First-principles data

Pt5Ni3 (space group Cmmm), spins ferromagnetic by MS-B86bl => net spin moment 0.47 μB/atom